| Crystal | Space group | Case | Functional | Remark | Result | measured |
|---|---|---|---|---|---|---|
| PdSn5 | Fmmm | Bi substituting for Sn (site 1 of 3), 1 in 20 | mBEEF | doubtful: it includes the strain energy of another functional's geometry | substitution energy E_sub -0.02 eV | - |
| CrSbSe3 | Pnma | Ti substituting for Cr, 1 in 8 | HSE06 | - | calculated E_LUMO − E_HOMO 1.120 eV; net magnetic moment of the simulation cell (spin only) 22 μ_B; largest atomic spin magnetic moment 3.201 μ_B | - |
| BiMoTi₄ | C2/m | (100) facet, 14.3 Å thick layer | HSEsol | doubtful: it includes the strain energy of another functional's geometry | surface energy 2.45 J/m² | - |
| La₇Sr | Immm | (100) facet, 5.5 Å thick layer | HSE06 | doubtful | density of states N(E) averaged over approximately EF ± 0.2 eV 1.047 states/eV per atom | - |
| Al₅GaP₆ | P31m | In_Al center (site 1 of 2), 1 in every 15 substituted | HSE06 | - | calculated widest DOS gap near the Fermi level EF 2.444 eV; calculated E_LUMO − E_HOMO 2.444 eV | - |
| cooperite (PtS) | - | neutral Vac_Pt center, biaxially strained by +1.5% in the (001) plane, cell of 32 atoms | WC | - | calculated widest DOS gap near the Fermi level EF 0.454 eV; calculated E_LUMO − E_HOMO 0.000 eV | PtS (tetragonal, B17, P42/mmc): band gap = 0.64 eV (polycrystal, thermal gap, p-type) |
| AlCo₅MoTa | Amm2 | - | PBEsol | - | density of states N(E) averaged over approximately EF ± 0.4 eV 0.850 states/eV per atom | - |
| α-Sn | Fd3̄m | Li_Sn center, 1 in every 32 substituted | PBEsol | - | density of states N(E) averaged over approximately EF ± 0.4 eV 0.291 states/eV per atom | - |